An In atom (neighbours O at 1.99, 2.06, 2.14, 2.14 and 2.51 Å; nearest metal In at 3.13 Å; 2.62 Å from the defect) at interstitial H (charge 0; as H on metal; nearest metals Zn at 1.7 Å, In at 2.6 Å, In at 2.8 Å, In at 3.0 Å and Ga at 3.2 Å) in low-density a-InGaZnO₄ model with ρ = 4.75 g·cm⁻³ was studied in LAK on r2SCAN geometries (remark: a learned potential made the glass; the structure isn't a minimum in HSE06; this form is never the stable one in HSE06), where its spin-up minus spin-down s-electron count in the atomic PAW sphere equals -0.004 electrons, its p spin population ρp inside the atom's PAW sphere equals -0.004 electrons and its d spin density integrated over the atom's PAW sphere equals 0.002 electrons.

An In atom (neighbours O at 2.06, 2.10, 2.12, 2.16, 2.40 and 2.64 Å; nearest metal Ga at 3.18 Å; 4.85 Å from the defect) at an O vacancy (charge +1; the missing O was bonded to 1 In, 1 Ga and 1 Zn; nearest metals Ga at 1.9 Å, Zn at 2.0 Å, In at 2.9 Å, Ga at 3.1 Å and Ga at 3.2 Å) in a-InGaZnO (In:Ga:Zn = 1:2:1) was studied in HSE06 on r2SCAN geometries (remark: a learned potential made the glass; this form is never the stable one in HSE06), where its spin-up minus spin-down s-electron count in the atomic PAW sphere equals 0.002 electrons, its p spin population ρp inside the atom's PAW sphere equals 0.001 electrons and its d spin density integrated over the atom's PAW sphere equals 0.001 electrons.

A Ga atom (neighbours O at 1.81, 1.85 and 1.91 Å; nearest metal Zn at 2.76 Å; 1.59 Å from the defect) with the most spin in its sphere at an O vacancy (charge +1; the missing O was bonded to 2 Ga and 1 Zn; nearest metals Ga at 1.6 Å, Zn at 1.8 Å, Ga at 2.1 Å, Zn at 3.4 Å and Zn at 3.4 Å) in a-GaZnO (Ga:Zn = 1:5) was studied in LAK on r2SCAN geometries (remark: a learned potential made the glass; this form is never the stable one in HSE06), where its spin-up minus spin-down s-electron count in the atomic PAW sphere equals 0.090 electrons, its p spin population ρp inside the atom's PAW sphere equals 0.109 electrons and its d spin density integrated over the atom's PAW sphere equals 0.006 electrons.